compound  symmetry  case  functional  remark  result
NbRuNiAl  F$\bar{4}$3m, #216  -  DFT-PBEsol  without LO-TO splitting  highest Γ-point phonon frequency 299 cm-1
Y$_2$Ni$_4$CuAs$_3$  P$\bar{4}$m2, #115  V$_\text{Ni}^{0}$ (site 2 of 3), 30-atom cell, from the pure elements  DFT (r2SCAN)  -  ΔE$_f$ 0.49 eV